Calculated properties

compound, space group, system, functional, remark, surface formation energy [J m-2]
Mo3Mn, "P4/mmm, #123", (211) slab, r²SCAN, -, 2.9
K2Cu2TiTe4, P42/mcm, (001) surface, r²SCAN, may be polar, 0.6
Be2As2O7, P-1, (010) surface, PBEsol, -, 0.6
Sc2Zr3S5, P-6m2, (10-11) surface, r2SCAN+rVV10, -, 1.6
MnRhIr, "P4/mmm, #123", (111) slab, r²SCAN, -, 2.5
CuNi3O4, "C2/m, #12", (112) slab, r2SCAN+U, -, 1.2
HfMnGe, "P-62m, #189", (11-20) slab, r²SCAN, -, 2.1
MgZn3Se4, "P-43m, #215", (211) slab, r²SCAN, -, 0.7
sulfur, "R-3, #148", (10-10) slab, r2SCAN+rVV10, -, 0.2
Li4Co4RuSi, P2/m, (011) surface, PBEsol, perhaps lowered by a distortion, 1.1
Mn3B2, "Cmmm, #65", (111) slab, r²SCAN, -, 2.2
Mn3Pd, P63/mmc, (30-31) surface, r²SCAN, -, 1.7